Simulation summary

According to r2SCAN on HSE06 geometries, magnesium on the silicon site adjacent to beryllium on the silicon site (Mg_Si–Be_Si) in 4H-silicon carbide (4H polytype, charge 0, spin 1, on the hexagonal site of Si and the hexagonal site of Si, about C1 symmetry) (remark: may be spin-contaminated) has a total net spin on beryllium atoms of -0.02 electrons, a total net spin on carbon atoms of 1.86 electrons, a total net spin on magnesium atoms of 0.12 electrons and a total net spin on silicon atoms of 0.03 electrons.